DFT results

DFT-r2SCAN gives Al-site Ir at the [1-10] symmetric tilt Σ3 (112) grain boundary in CsCl-type IrAl (substituting on the most open Al site, one antisite atom per 0.88 nm²) (remark: not checked against measurements) a bulk-to-segregation-site energy difference for the solute, substitutional in bulk IrAl as reference (negative = exothermic segregation) of -0.40 eV.